Computed values

formula, space group, case, functional, remark, result
silicon (space group Fd-3m) substitutionally doped with beryllium to 3.9×10²⁰ atoms/cm³ (0.781 atomic percent), -, "regularly spaced neutral dopants, constrained to the pristine r2SCAN cell, no SO coupling", HSE06 on r²SCAN geometries, "not checked against measurements; the mass is rough, as the band is strongly mixed", "band velocity relative to the undoped band's (corrected for the array's band folding, at the Fermi surface) 0.94"
"hydroxylated monoclinic HfO2(-111), with 2.3 terminal OH and 2.3 bridging OH per nm²", -, "band of the O-H stretch of hydrogen-bonded OH bonded to two Hf (the highest in wavenumber of 3 such; one mode per cell) at the reacting site after the step O-H* + TiCl4 → O-TiCl3* + HCl, 1.3 nm² cell", r²SCAN+rVV10, the product may have lower forms, mean length of the stretching bonds 0.973 Å; Cartesian force constant between the bond's two atoms (along the bond) 44.1 eV/Å²; hydrogen-bond length from H to O 2.00 Å
wurtzite aluminium nitride, -, "nitrogen vacancy adjacent to a lithium-on-aluminum substitution, charge -2, spin 1/2, about Cs symmetry, nucleus: N with 4 Al at 1.88 to 1.90 Å, 1.9 Å from the atom with the most spin", r²SCAN on HSE06 geometries, "the sign means little, as η is near 1", quadrupole coupling eQVzz/h of ¹⁴N 0.09 MHz
zinc-blende ZnSe, -, "antisite selenium on the zinc sublattice, charge 0, atom: Se with 3 Se at 2.56 Å, part of the defect", r²SCAN ΔSCF, "such values missed their lab check, which had only other elements", core-level Se 3d binding-energy shift (relative to the perfect crystal) 0.60 eV; initial-state part of the Se 3d shift (relative to the perfect crystal) 0.95 eV; final-state (screening) part of the Se 3d shift (relative to the perfect crystal) -0.35 eV
surface reaction Ta(NH2)I5(a) → Ta(NH)I5(a) + H(a) on the N termination of ε-TaN(10-11), -, -, harmonic transition-state theory on optB88-vdW//rev-vdW-DF2, "the same calculation in rev-vdW-DF2 missed its lab check on barriers; a pose with a barely broken bond is lower; only an estimate, as no saddle converged", "log10 of the backward rate constant in s⁻¹ (300 °C, per site at unit coverages) 3.8"
Ir(C2H4)Cp adsorbed on Ir(100), -, -, rev-vdW-DF2, "an adsorbate's ring lies on the surface, and has nearly left its metal", shortest bond from adsorbate Ir to surface Ir 2.55 Å; shortest bond from adsorbate C to surface Ir 2.12 Å; longest Ir-C bond length within the adsorbate 2.17 Å; longest C-C bond length within the adsorbate 1.51 Å
gas-phase dissociative ionization e⁻ + Co(CO)(NO)(NMe3) → Co(NO)(NMe3) + CO⁺ + 2 e⁻, -, -, B2GP-PLYP-D3(BJ)//ωB97X-D3(BJ), not checked against measurements, thermochemical threshold energy at 0 K 14.99 eV
amorphous In-Ga-Zn oxide (In:Ga:Zn = 2:1:3), -, "Zn atom (with a share of the trapped electrons; neighbours O at 1.91, 2.01 and 2.07 Å; nearest metal In at 2.54 Å; 3.07 Å from the defect) at interstitial H (charge -1; as a hydroxyl; nearest metals Zn at 2.3 Å, Zn at 2.4 Å, Zn at 2.5 Å, Zn at 2.6 Å and In at 2.8 Å)", r²SCAN, "not checked against measurements; a learned potential made the glass; metals trap two of the electrons, and in HSE06 such forms are almost never as stable as charge +1; includes a lasting rearrangement of the glass; without the cell's charged background, about 0.2 eV higher per unit of positive charge; with the core hole its sign may differ", initial-state Zn 1s binding-energy shift (relative to its element's mean in the defect-free film) 0.74 eV; initial-state Zn 1s binding-energy shift (relative to the same atom without the defect) 0.57 eV
rock-salt magnesia, -, "titanium-on-magnesium substitution adjacent to a nitrogen-on-oxygen substitution, charge -1, spin 1, about C2 symmetry, nucleus: O with 5 Mg at 2.05 to 2.11 Å and 1 Ti at 2.20 Å, 2.2 Å from the atom with the most spin", r²SCAN on HSE06 geometries, in a test radical the isotropic part was over 25% off the all-electron value, isotropic ¹⁷O hyperfine coupling a -1.78 MHz; axial ¹⁷O hyperfine coupling b (A∥ = a + 2b) -1.62 MHz
"one Re atom on free-standing monolayer 1T-HfSe2 with two Se vacancies, one in each face and as close as they can be", -, -, HSE06+rVV10 on r²SCAN+rVV10 geometries, the same calculation in r2SCAN+rVV10 missed its lab check; may not be converged; the empty opening is metastable, "binding energy (at its deepest site, against the free atom, positive if bound) 5.62 eV; energy relative to the free atom (at the transition state for passing through) -4.29 eV; energy relative to an adatom on the pristine sheet (at its deepest site) -2.24 eV; energy relative to an adatom on the pristine sheet (at the transition state for passing through) -0.91 eV"
diamond cubic Si, Fd-3m, "N on Si's site next to Pt on Si's site, net spin 0 μB at charge +1 and 1 μB at charge 0", DD-r²SCAN, one charge is never the lowest (negative U); such values missed their lab check, emission width at 0 K (electron capture at charge +1) 0.11 eV; emission width at 0 K (hole capture at charge 0) 0.12 eV
amorphous InGaZnO_x (In/Ga/Zn molar ratio 1/3/6), -, "O atom (neighbours Ga at 1.82 Å (which has 4 O), Zn at 1.98 Å (4 O), In at 2.06 Å (4 O)), quenched sample no. 7, free of defects", LAK ΔSCF on r²SCAN geometries, not checked against measurements; a learned potential made the glass, core-level O 1s binding-energy shift (relative to its element's mean in the defect-free film) 0.25 eV
the aqueous cleavage of the Al-P bond of Al(OH)2(H2O)-PH2 (a cluster model of AlP) by OH⁻, -, "3 further explicit waters, etchant at 1 mol/L, hydrolysis", PBE0-D3(BJ)/SMD//B3LYP-D4, this method missed its lab check; includes the metal's uptake of water; the metal may hold too few waters, "Gibbs energy of the reactant complex relative to the separated reactants (25 °C) -68.0 kJ/mol; Gibbs energy of the first transition state relative to the separated reactants (Al-P breaks, 25 °C) -32.8 kJ/mol; Gibbs energy of the intermediate relative to the separated reactants (with the bond broken and no new group other than water on the metal, 25 °C) -58.0 kJ/mol; Gibbs energy of the product complex relative to the separated reactants (25 °C) -127.5 kJ/mol"
bilayer of HfSSe (S-Hf-Se from the bottom) sliding from AbC AcB to AbC BaC stacking, -, "stacking written from the bottom layer up, anion sites capitalized", r²SCAN+rVV10, not checked against measurements, magnitude of the electrostatic potential step across a lone HfSSe layer on this lattice 0.055 V; change in the electrostatic potential step (vacuum above minus below) -79.5 mV; switchable 2D polarization (half the magnitude of the change in the vertical dipole per area) 0.352 pC/m; interlayer binding energy (in AbC BaC stacking) 16.43 meV/Å²; sliding barrier (out of AbC BaC stacking) 13.80 meV per unit cell; sliding barrier per area (out of AbC BaC stacking) 1.172 meV/Å²
Al(acac)Cl2 adsorbed on Al/Cu-terminated θ-CuAl2(101), -, acac: acetylacetonate, optB88-vdW//rev-vdW-DF2, "the same calculation in rev-vdW-DF2 missed its lab check; some starts fell apart, so it may be short-lived", "adsorption energy (negative if bound) -1.25 eV; formation energy (against Al(s), CH4(g), H2O(g), HCl(g) and H2(g)) -0.58 eV"
rutile (titania), -, "iridium-on-titanium substitution, total spin moment of 0 μB in the -1 charge state and 1 μB in the -2 charge state", HISS + one-dimensional multiphonon theory with HSE06 coupling, "depends on the cell's size; from an extrapolated curve; such values missed their lab check badly, and real capture can be far faster", direct multiphonon capture cross-section at 300 K (electron capture at charge -1) 6.3e-16 cm²
the aqueous cleavage of the Ge-O bond of Ge(SiH3)3-OH (a cluster model of SiGe) by F⁻, -, "3 further explicit waters, etchant at 1 mol/L, associative path", LC-ωPBE-D3(BJ)/SMD//B3LYP-D4, "this method missed its lab check; no saddle was found, so a constrained structure stands in for it", "Gibbs energy of the first transition state relative to the separated reactants (Ge-F forms, 25 °C) 67.0 kJ/mol"
β-Si3N4(0001) surface with 6.0 NH2 and 6.0 NH groups per nm², -, "C atom (in C5H4F3O2, which has no bond to the surface; bonded to 3 F and C) of reacted trifluoroacetylacetone (enol) (split into C5H4F3O2 (with no bond to the surface) and H (on N)), adsorbate coverage of 0.67 per nm²", HSE06 ΔSCF on r²SCAN+rVV10 geometries, "not checked against measurements; other products may be lower; less sure, as electrons probably drifted into a level that the hole pulls down", core-level C 1s binding-energy shift (relative to C bonded to 3 F and C in gaseous Htfac) -2.19 eV
near-interfacial Si_i defect in a SiO2/Si3N4 stack, -, "2.4 Å into the amorphous Si3N4 from interface 1, bonded to 2 N + 1 O + 1 Si at charge +2, bonded to 2 N + 1 Si at charge -2, Fermi level at the VBM of amorphous Si3N4, against Si", HSE06, one site in one model; the defect moves or rebonds away from this site; not checked against measurements, formation energy (charge 0) 1.73 eV
"bare WC(0001), ending in W", -, "ordered monolayer of the carboxylic acid C19H38O2 (R-COOH → RCOO* + ½ H2, R = octadecyl), 4.55 molecules per nm², 1 per cell", rev-vdW-DF2, "this kind of calculation missed its lab check; such changes were mostly too negative; a carboxylate has bent over, and binds through its carbon too", change in work function on coating -0.61 eV
Cl diffusion along the Σ5 (210)[001] symmetric tilt grain boundary in fcc Au, -, -, PBEsol, the same calculation in r2SCAN missed its lab check, activation energy including any defect formation (along [001]) 0.81 eV
clean NiAl(110), -, "C atom (in a molecule with no bond to the surface; bonded to H, 2 C and Ru; one of 8 alike) of intact adsorbed Ru(EtCp)2, adsorbate coverage of 1.08 per nm²", r²SCAN ΔSCF on r²SCAN+rVV10 geometries, not checked against measurements, "initial-state part of the C 1s shift (relative to C bonded to H, 2 C and Ru in gaseous Ru(EtCp)2, a mean over 8 such atoms, after adding the adsorbate-free surface's work function) 0.56 eV"
gaseous SiMe3(SH), -, name: trimethyl(sulfanyl)silane, G0W0@ωB97X-D3(BJ)//ωB97X-D3(BJ), not checked against measurements, "binding energy of occupied level 9 (counted from the highest, with levels of like energy grouped) 22.1 eV; binding energy of occupied level 10 (counted from the highest, with levels of like energy grouped) 22.3 eV; binding energy of occupied level 11 (counted from the highest, with levels of like energy grouped) 23.3 eV"
monoclinic zirconium oxide, -, "silicon-on-zirconium substitution adjacent to a germanium-on-zirconium substitution, charge state +1, C1 symmetry", RPBE at r²SCAN's lattice, -, mean distance from Si to 4 O neighbours (for the defect's Si) 1.674 Å